Calculated properties

Task: estimate the LDA result for monoclinic Ca4PBr5 (space group C2/m, No. 12) (remark: doubtful: it includes the strain energy of another functional's geometry).
Answer: heat of formation -2.12 eV per atom

Q: What does PBEsol give for monoclinic Cd2K2STe2 (space group C2/m, No. 12)?
A: The heat of formation is -0.77 eV per atom.

Task: estimate the LDA result for tetragonal Ga5Co4Mn (space group P4/mmm, No. 123) (remark: doubtful: it includes the strain energy of another functional's geometry).
Answer: heat of formation -0.27 eV per atom

Q: What does HSE06 give for Sc4SiTe3 (space group I4/mmm) (remark: doubtful: it includes the strain energy of another functional's geometry)?
A: The heat of formation is -1.19 eV per atom.

Task: estimate the LDA result for tetragonal NiMn3 (space group I4/mmm, No. 139) (remark: doubtful: it includes the strain energy of another functional's geometry).
Answer: heat of formation 0.01 eV per atom

Q: What does MACE-MPA-0 (machine-learned potential) give for hexagonal SnNi2Sb (space group P-6m2, No. 187)?
A: The heat of formation is -0.27 eV per atom.

Task: estimate the r2SCAN+rVV10 result for cubic AlMo2Ti (space group F-43m, No. 216).
Answer: heat of formation -0.22 eV per atom

Task: estimate the PBEsol result for trigonal Mg2BaP2O8 (space group P-3, No. 147).
Answer: heat of formation -2.81 eV per atom

Task: estimate the r2SCAN result for rhombohedral Sc2O3 (space group R-3c, No. 167).
Answer: heat of formation -3.86 eV per atom
As measured, Sc2O3 (Ia-3) has a formation enthalpy of -1905 kJ/mol.

Q: What does HSE06+D3(BJ) give for monoclinic SnIrSe4 (space group C2/m, No. 12) (remark: doubtful: it includes the strain energy of another functional's geometry)?
A: The heat of formation is -0.38 eV per atom.

Q: What does rev-vdW-DF2 give for Mg3VRh4 (space group R-3m) (remark: doubtful: it includes the strain energy of another functional's geometry)?
A: The heat of formation is -0.26 eV per atom.

Task: estimate the PBEsol result for KZrO3 (space group C2/m) (remark: doubtful: two programs disagree under PBEsol).
Answer: heat of formation -2.57 eV per atom

Task: estimate the PBEsol result for trigonal SnSrTeO6 (space group P312, No. 149).
Answer: heat of formation -1.86 eV per atom

Task: estimate the MACE-MPA-0 (machine-learned potential) result for tetragonal Rh4Ir5 (space group I4/mmm, No. 139).
Answer: heat of formation -0.02 eV per atom

Task: estimate the OFR2 result for monoclinic Ni2WTiSi2 (space group P21/m, No. 11) (remark: doubtful: it includes the strain energy of another functional's geometry).
Answer: heat of formation -0.61 eV per atom

Task: estimate the r2SCAN result for orthorhombic HgZn2MgSTe3 (space group Amm2, No. 38).
Answer: heat of formation -0.62 eV per atom

Q: What does HSE06 give for monoclinic GaSiGe2C3N (space group Pm, No. 6)?
A: The heat of formation is 0.00 eV per atom.

Task: estimate the HSE06 result for orthorhombic SnRh2 (space group Pnma, No. 62).
Answer: heat of formation -0.55 eV per atom

Task: estimate the SevenNet-0 (machine-learned potential) result for tetragonal Ag2LuO4 (space group I41/a, No. 88).
Answer: heat of formation -1.37 eV per atom

Q: What does HSE06 give for ZrNiZn3 (space group P21/m) (remark: doubtful: it includes the strain energy of another functional's geometry)?
A: The heat of formation is -0.22 eV per atom.

Task: estimate the r2SCAN result for NiAs-type TiS.
Answer: heat of formation -1.61 eV per atom
In the lab, TiS (P63/mmc) shows a formation enthalpy of -65 kcal/mol (298 K).

Q: What does BLYP give for tetragonal NiCo4Ru4Fe (space group P4/m, No. 83) (remark: doubtful: it includes the strain energy of another functional's geometry)?
A: The heat of formation is 0.26 eV per atom.

Task: estimate the HSE06 result for Hf3Zr2CN4 (space group I4/mmm) (remark: doubtful: it includes the strain energy of another functional's geometry).
Answer: heat of formation -1.68 eV per atom

Q: What does r2SCAN give for Co3PdZr2Si4 (space group C222)?
A: The heat of formation is -0.74 eV per atom.